{"formula": "delafossite silver aluminum oxide", "sg": "R-3m", "xc": "r2SCAN", "formation enthalpy [eV/atom]": -2.18}
{"formula": "Y3Ni6Ga2", "sg": "Im-3m", "xc": "isotropic Eliashberg theory in r2SCAN", "T_c (iso. Eliashberg, r2SCAN) [K]": 0.3}
{"formula": "MgSnN2 (magnesium tin nitride)", "sg": "Pna2_1", "xc": "HSE06", "n-type Fermi surface complexity factor N_v*K* from HSE06": 1, "m_e* (HSE06, lightest direction) [m_e]": 0.20, "largest principal electron effective mass (HSE06) [m_e]": 0.22, "smallest HSE06 direct gap between the first and second conduction bands near the band edge [eV]": 2.57, "assured n-type complexity factor calculated with the HSE06 hybrid functional": 1, "assured conduction-band density of states effective mass at the HSE06 level [m_e]": 0.20}
{"formula": "MnVSbO6", "sg": "Pbcn", "xc": "HSE06, on the structure from r2SCAN+U", "electronic contribution to the dielectric constant": 4.99}